Computed values

a single Ti adatom on Si(111), with one H on each top Si atom, including any reaction with the surface; DFT-PBEsol (remark: the same calculation in r2SCAN+rVV10 missed its lab check; it reacts with the surface, and a lower structure may well be missing); binding energy relative to the free atom (positive = bound): 3.51 eV